{"formula": "bilayer α-In2Se3-type In2S3 with both fourfold sides at the interface, sliding from AcBbA BcCaB to AcBbA CaAbC stacking", "case": "εxx = εyy = +2%, atomic planes listed from the bottom, A/B/C for anions and a/b/c for cations", "xc": "rev-vdW-DF2", "remark": "the same calculation in r2SCAN+rVV10 missed its lab check; a layer's own planes slip at some shifts, so it may keep its form only by symmetry", "width of a shear domain wall (Frenkel-Kontorova model) [nm]": 3.13}
{"formula": "AbbA BccB-to-AbbA CaaC sliding path of the Se-Ga-Ga-S-S-Ga-Ga-Se (bottom to top) Ga2SSe bilayer of GaSe-type layers", "case": "anion positions in capital letters, lowest atomic plane first", "xc": "optB86b-vdW", "remark": "the same calculation in r2SCAN+rVV10 missed its lab check; sensitive to the choice of valence shells", "width of a shear domain wall (Frenkel-Kontorova model) [nm]": 4.02}
{"formula": "AbbA BccB-to-AbbA CaaC sliding path of the Se-In-In-Te-Te-In-In-Se (bottom to top) In2SeTe bilayer of GaSe-type layers", "case": "anion positions in capital letters, lowest atomic plane first", "xc": "r²SCAN+rVV10", "remark": "this method missed its lab check", "width of a shear domain wall (Frenkel-Kontorova model) [nm]": 3.73}
{"formula": "a bilayer of H-WSeTe (Te-W-Se from the bottom) on H-WSeTe (Se-W-Te from the bottom) sliding from AbA BcB to AbA CaC stacking", "case": "sites lettered from the bottom, anions in capitals", "xc": "optB86b-vdW", "remark": "the same calculation in r2SCAN+rVV10 missed its lab check; sensitive to the choice of valence shells", "width of a shear domain wall (Frenkel-Kontorova model) [nm]": 4.08}
{"formula": "parallel bilayer of MoSi2N4 sliding from AbBcBbA BcCaCcB to AbBcBbA CaAbAaC stacking", "case": "εxx = εyy = -4%, atomic planes listed from the bottom, A/B/C for anions and a/b/c for cations", "xc": "rev-vdW-DF2", "remark": "the same calculation in r2SCAN+rVV10 missed its lab check", "width of a shear domain wall (Frenkel-Kontorova model) [nm]": 8.55}
{"formula": "a bilayer of MoSSe (Se-Mo-S from the bottom) on MoSSe (S-Mo-Se from the bottom) sliding from AbA BcB to AbA CaC stacking", "case": "under a vertical pressure of 4 GPa, sites lettered from the bottom, anions in capitals", "xc": "optB86b-vdW", "remark": "the same calculation in r2SCAN+rVV10 missed its lab check; sensitive to the choice of valence shells", "width of a shear domain wall (Frenkel-Kontorova model) [nm]": 2.49}
{"formula": "bilayer of H-WSTe (S-W-Te from the bottom) on H-WSTe (Te-W-S from the bottom) sliding from AbA BcB to AbA CaC stacking", "case": "anion positions in capital letters, lowest atomic plane first", "xc": "r²SCAN+rVV10", "remark": "this method missed its lab check", "width of a shear domain wall (Frenkel-Kontorova model) [nm]": 4.13}
{"formula": "parallel GaSe homobilayer undergoing a sliding-induced stacking transition from AbbA BccB to AbbA CaaC", "case": "at 4 GPa vertical pressure, sites listed from the bottom up, capitals for anions", "xc": "rev-vdW-DF2", "remark": "the same calculation in r2SCAN+rVV10 missed its lab check; sensitive to the choice of valence shells", "width of a shear domain wall (Frenkel-Kontorova model) [nm]": 2.28}
{"formula": "parallel bilayer of WSi2N4 sliding from AbBcBbA BcCaCcB to AbBcBbA CaAbAaC stacking", "case": "εxx = εyy = -2%, atomic planes listed from the bottom, A/B/C for anions and a/b/c for cations", "xc": "optB86b-vdW", "remark": "the same calculation in r2SCAN+rVV10 missed its lab check", "width of a shear domain wall (Frenkel-Kontorova model) [nm]": 8.04}